First-principles data

compound	space group	system	theory	energy difference E − ENM per 6-atom cell [eV]
Al2Au	Fm-3m	unsupported nanowire of diameter 0.48 nm with its axis along [100], made, one 6-atom Al4Au2 unit per period, alternative magnetic configuration with atomic moments totaling 0 μB, the largest 0.01 μB	r2SCAN	-0.007